Fe6Co (R-3m), (0001) surface, 11.3 Å film by BEEF-vdW -> mean density of states in a window of roughly ±0.2 eV centred on E$_{F}$ 0.913 states/eV per atom, spin polarization ratio near the Fermi energy -2.83 %, maximum site-projected spin moment 2.864 Bohr magnetons
Co$_{2}$Sn$_{3}$ (P6$_{3}$/mmc, hexagonal), (0001) surface plane, 6.3 Å slab by DFT-r2SCAN (remark: doubtful) -> mean density of states in a window of roughly ±0.2 eV centred on E$_{F}$ 0.591 states/eV per atom
B$_{2}$Fe$_{2}$La$_{3}$N$_{3}$ (I4/mmm, tetragonal) by DFT-HSE06 -> mean density of states in a window of roughly ±0.2 eV centred on E$_{F}$ 0.272 states/eV per atom, spin polarization ratio near the Fermi energy 25.53 %, maximum site-projected spin moment 2.616 Bohr magnetons
Al$_{4}$Mn (I4/m, tetragonal), (110) surface plane, 4.4 Å slab by DFT (LDA) -> mean density of states in a window of roughly ±0.2 eV centred on E$_{F}$ 0.541 states/eV per atom, spin polarization ratio near the Fermi energy -13.35 %, maximum site-projected spin moment 2.018 Bohr magnetons
BaRh$_{2}$Zn$_{2}$ (I4/mmm, tetragonal) by r²SCAN+SOC -> mean density of states in a window of roughly ±0.2 eV centred on E$_{F}$ 0.377 states/eV per atom
Al$_{4}$LaY$_{5}$ (P4/mmm, tetragonal), (110) surface plane, 10.0 Å slab by BEEF-vdW (remark: doubtful) -> mean density of states in a window of roughly ±0.2 eV centred on E$_{F}$ 0.867 states/eV per atom
Mg2Pt (I4/mcm), (101) surface, 10.5 Å film by DFT-r2SCAN (remark: doubtful) -> mean density of states in a window of roughly ±0.2 eV centred on E$_{F}$ 0.379 states/eV per atom
Hf2Ti4In2C (I4/mmm), (101) surface, 19.6 Å film by DFT-HSE06 -> mean density of states in a window of roughly ±0.2 eV centred on E$_{F}$ 0.586 states/eV per atom
GaMnSn, (001) slab, ~12 Å thick, outermost Sn replaced by In by HISS -> mean density of states in a window of roughly ±0.2 eV centred on E$_{F}$ 0.346 states/eV per atom, spin polarization ratio near the Fermi energy -12.23 %, maximum site-projected spin moment 3.953 Bohr magnetons
CaCuMg (P2$_{1}$/c, monoclinic), (010) surface plane, 8.5 Å slab by DFT (LDA) -> mean density of states in a window of roughly ±0.2 eV centred on E$_{F}$ 0.604 states/eV per atom
Ta$_{8}$Ti (I4/mmm, tetragonal), (110) surface plane, 13.9 Å slab by DFT-HSE06 -> mean density of states in a window of roughly ±0.2 eV centred on E$_{F}$ 1.114 states/eV per atom
Co$_{2}$CuSn$_{4}$ (R$\bar{3}$m, rhombohedral) by vdW-DF-C09 -> mean density of states in a window of roughly ±0.2 eV centred on E$_{F}$ 0.569 states/eV per atom
Heusler Cu$_{2}$InY, (110) surface plane, 4.6 Å slab by DFT-PBEsol (remark: doubtful) -> mean density of states in a window of roughly ±0.2 eV centred on E$_{F}$ 0.546 states/eV per atom
As$_{4}$CaCo$_{4}$La (P4/mmm, tetragonal) by DFT-PBEsol -> mean density of states in a window of roughly ±0.2 eV centred on E$_{F}$ 0.613 states/eV per atom, spin polarization ratio near the Fermi energy 12.43 %, isotropic shear modulus μ (Hill approximation) 50.24 GPa, Young's modulus (Voigt–Reuss–Hill average) 130.1 GPa, elastic tensor component C$_{11}$ 206.5 GPa, elastic tensor component C$_{12}$ 50.78 GPa
AlFe$_{5}$V$_{4}$ (P4/mmm, tetragonal) by DFT-PBEsol -> mean density of states in a window of roughly ±0.2 eV centred on E$_{F}$ 1.011 states/eV per atom, spin polarization ratio near the Fermi energy 60.28 %, maximum site-projected spin moment 0.990 Bohr magnetons
Co$_{2}$GaGe$_{2}$ (P$\bar{3}$m1, trigonal) by DFT-PBEsol -> mean density of states in a window of roughly ±0.2 eV centred on E$_{F}$ 0.339 states/eV per atom, isotropic shear modulus μ (Hill approximation) 65.66 GPa, Young's modulus (Voigt–Reuss–Hill average) 172.6 GPa, elastic tensor component C$_{11}$ 221.9 GPa, elastic tensor component C$_{12}$ 99.39 GPa, elastic tensor component C$_{13}$ 109.2 GPa
AlCaPt$_{2}$Si (P4/nmm, tetragonal) by N12 -> mean density of states in a window of roughly ±0.2 eV centred on E$_{F}$ 0.571 states/eV per atom
Al$_{2}$Ca$_{3}$Si$_{2}$ (Immm, orthorhombic), (010) surface plane, 11.1 Å slab by rVV10 -> mean density of states in a window of roughly ±0.2 eV centred on E$_{F}$ 0.424 states/eV per atom
BaGaIrSr (R3m, rhombohedral), (11$\bar{2}$0) surface plane, 8.7 Å slab by HSEsol+SOC -> mean density of states in a window of roughly ±0.2 eV centred on E$_{F}$ 0.569 states/eV per atom
CoFeNi$_{2}$ (P$\bar{3}$m1, trigonal) by EV93 -> mean density of states in a window of roughly ±0.2 eV centred on E$_{F}$ 1.017 states/eV per atom, mean Fermi velocity ⟨v$_{F}$⟩ 2.954 10⁵ m/s, spin polarization ratio near the Fermi energy -70.39 %, maximum site-projected spin moment 2.599 Bohr magnetons
CuPt$_{3}$, (110) slab, ~10 Å thick ({100} of the parent cubic lattice), outermost Pt replaced by Pd by DFT-PBEsol -> mean density of states in a window of roughly ±0.2 eV centred on E$_{F}$ 1.400 states/eV per atom
ordered Zr$_{0.5}$Ti$_{0.5}$NbN$_{2}$ (P3m1, trigonal), (11$\bar{2}$0) surface plane, 4.5 Å slab by r²SCAN+D3(BJ)-ATM -> mean density of states in a window of roughly ±0.2 eV centred on E$_{F}$ 0.571 states/eV per atom
BaCoSi (P4/nmm), (100) surface, 3.9 Å film by DFT-PBEsol -> mean density of states in a window of roughly ±0.2 eV centred on E$_{F}$ 0.969 states/eV per atom, maximum site-projected spin moment 0.000 Bohr magnetons
FeGa$_{2}$Ir$_{3}$ (P4/mmm, tetragonal), (101) surface plane, 11.4 Å slab by mBEEF -> mean density of states in a window of roughly ±0.2 eV centred on E$_{F}$ 0.423 states/eV per atom, spin polarization ratio near the Fermi energy -17.46 %, maximum site-projected spin moment 3.331 Bohr magnetons